Computed values

According to DFT-PBEsol, a neutral vacancy on the Sr sublattice in SrHfZr2N4 in R3m (32-atom host supercell) has a mean density of states in a window of roughly ±0.4 eV centred on EF of 0.220 states/eV per atom.
At the DFT (r2SCAN) level, a (11-20)-oriented surface of TiPt3Si6 in P3m1 (5.7-Å-thick slab) shows a mean density of states in a window of roughly ±0.2 eV centred on EF of 0.396 states/eV per atom.
At the MACE-MPA-0 (machine-learned potential) level, Ti3MoSi4 in Cmc2_1 (remark: without LO-TO splitting) shows a highest Γ-point phonon frequency of 414 cm-1.
At the r2SCAN+rVV10 level, a substitutional Ni impurity at the Cu site (site 2 of 2) in KCu2NbSe4 in Pm (1 out of 8) shows a total spin magnetic moment of the cell of 1 μB and a highest spin moment of any atom of 0.803 μB.
At the mBEEF level, a substitutional In impurity at the Ca site in brownmillerite C2A (1 out of 8) shows a total spin magnetic moment of the cell of 1 μB and a highest spin moment of any atom of 0.462 μB.
According to TASK, a freestanding sheet of Hf2SnSe6 in P-31m (number of layers: 3) has a VBM depth below vacuum of 6.23 eV.
At the DFT (r2SCAN) level, Nb2B3 in Cmcm shows a mean density of states in a window of roughly ±0.2 eV centred on EF of 0.269 states/eV per atom.
According to hybrid DFT (HSE06), I substituting for Cl in Cs4HClBr2 in P2/m (1 in 4) has a substitution energy E_sub of 0.89 eV.
According to r2SCAN+D3(BJ)-ATM+SOC, Ba2AuP in Fm-3m has a calculated lowest direct bandgap of 1.076 eV.
At the hybrid DFT (HSE06) level, a substitutional Cl impurity at the Se site (site 1 of 2) in Cd2HgSeTe2 in P3m1 (1 out of 6) (remark: doubtful: it includes the strain energy of another functional's geometry) shows a substitution energy E_sub of 0.62 eV.
At the DFT-PBEsol level, a (11-20) thin film of Pt2Zn4AlSi (~10 Å thick, indexed on the ordered crystal's axes) (remark: doubtful) shows a mean density of states in a window of roughly ±0.2 eV centred on EF of 0.270 states/eV per atom.
At the DFT (r2SCAN) level, Ge8Ru2AsP7 in P1 (far configuration) (remark: doubtful: the reference from which the result counts may be unsound) shows a pair interaction energy (negative = attractive) of 0.013 eV.
At the vdW-DF3-opt1 level, a (110)-oriented surface of Y5Zn in P4/mmm (10.0-Å-thick slab) shows a mean density of states in a window of roughly ±0.2 eV centred on EF of 1.686 states/eV per atom.
At the hybrid DFT (HSE06) level, a (11-20)-oriented surface of Nb4InB2P in P-6m2 (6.5-Å-thick slab) (remark: doubtful: it includes the strain energy of another functional's geometry) shows a surface energy of 2.86 J m-2.
According to DFT (r2SCAN), a substitutional Sn impurity at the Nb site in NbMoN in P3m1 (1 out of 9) has a mean density of states in a window of roughly ±0.4 eV centred on EF of 0.595 states/eV per atom.
According to PET-OMAD-S+D3(BJ) (machine-learned potential), the (100) surface of YScInN3 in P4/nmm (5.0 Å film) has a surface energy of 2.83 J m-2.